Calculated properties

Crystal; Space group; Case; Functional; Remark; Result
one chlorine atom on suspended defect-free monolayer 1H-WS2; -; at the transition state for permeation; RPBE-D3(0) on r²SCAN+rVV10 geometries; -; total spin magnetic moment 1 μB
Lu2MgGe2; P4/mbm; at the r2SCAN equilibrium geometry; LAK + Boltzmann transport with a constant mean free path; the same calculation in r2SCAN missed its lab check; "normal Hall coefficient at 295 K (low field along a, negative for n-type conduction) -2.33 ×10⁻¹⁰ m³/C; ordinary Hall resistivity per unit field ρH/B at 295 K for weak B along c (negative for electron-like conduction) 15.3 ×10⁻¹⁰ m³/C; orientation-averaged normal Hall coefficient at 295 K (low field, negative for n-type conduction) 3.54 ×10⁻¹⁰ m³/C"
K on free-standing graphene with a 21.8° tilt GB (5-7 defects); -; -; rev-vdW-DF2 on r²SCAN+rVV10 geometries; the same calculation in r2SCAN+rVV10 missed its lab check; "adsorption energy at the most stable site, relative to the isolated atom (positive = bound) 1.68 eV; energy at the penetration transition state, referenced to the free atom 11.47 eV; lowest-energy-site energy with respect to an adatom on the pristine monolayer -0.43 eV; energy difference between the penetration transition state and an adatom on the pristine sheet, positive if the transition state is higher 12.72 eV"
PtIn; C2/m; r²SCAN geometry, b < c < a setting; r²SCAN + SOC + Boltzmann transport with a constant relaxation time; "the same calculation in r2SCAN missed its lab check on Hall coefficients for a constant mean free path; so anisotropic that a polycrystal's value can lie far from the mean"; orientation-averaged normal Hall coefficient at 295 K (low field, negative for n-type conduction) 2.10 ×10⁻¹⁰ m³/C